Computed values

Crystal & Space group & Functional & Compression modulus [GPa] \\
\hline
La2Pd4Zn3Ge3 & P6/mmm & PET-OMat-S (machine-learned potential) & 90 \\
Ge2CO2 & I-4m2 & MACE-MPA-0+D3(BJ) (machine-learned potential) & 99 \\